First-principles data

| crystal | space group | theory | calculated electronic band gap [eV] |
|---|---|---|---|
| Sc8NiCu2 | C2/m | r²SCAN | 0.00 |